Calculated properties

intermetallic Mg2Zr6Co3Ru5 (space group Pm, #6) | SOGGA (remark: doubtful: it includes the strain energy of another functional's geometry) | ΔH_mix relative to MgZr3Ru4 (R-3m) and MgZr3Co4 (R-3m): -17.21 meV/atom